Calculated properties

formula; symmetry; theory; Voigt–Reuss–Hill shear modulus [GPa]; Young's modulus (Voigt–Reuss–Hill average) [GPa]; elastic stiffness c11 [GPa]; elastic stiffness c12 [GPa]; elastic stiffness c13 [GPa]; elastic stiffness c33 [GPa]
Ag2ScSr; P4/mmm; PET-OMAD-S (machine-learned potential); 23.69; 61.33; 73.15; 40.05; 33.07; 88.84
Sr2ZnAgP2; P-6m2; PET-OMat-S (machine-learned potential); 25.93; 66.92; 96.83; 48.69; 31.99; 70.96